Q: What does r²SCAN+rVV10 give for a slab model of the orthorhombic Pca21 HfO2 (110) surface (free-standing, 8 cation layers) (polar axis [001], 1 added O (peroxo) per side per 36 Å² cell) (remark: not checked against measurements; the k-mesh can miss a band edge)?
A: The electron affinity (from the bulk band edge, face with the higher vacuum level) is 3.55 eV and the electron affinity (from the bulk band edge, face with the lower vacuum level) is 1.72 eV.

Q: What does r²SCAN+rVV10 give for a free-standing (011) slab of monoclinic (P21/c) Hf0.5Zr0.5O2 with 4 cation layers (Hf planes alternating with Zr planes, no capping or adsorbates) (remark: not checked against measurements; the k-mesh can miss a band edge)?
A: The electron affinity (from the bulk band edge, mean of both faces) is 2.08 eV.

Task: estimate the HSE06 on r²SCAN+rVV10 geometries result for a slab model of the orthorhombic Pca21 ZrO2 (100) surface (free-standing, 4 cation layers) (in-plane variable-cell relaxation, area A taken as cut, bare surfaces, polar axis ∥ [001]) (remark: not checked against measurements; the k-mesh can miss a band edge).
Answer: electron affinity (from the bulk band edge, face with the higher vacuum level) 3.58 eV and electron affinity (from the bulk band edge, face with the lower vacuum level) 3.16 eV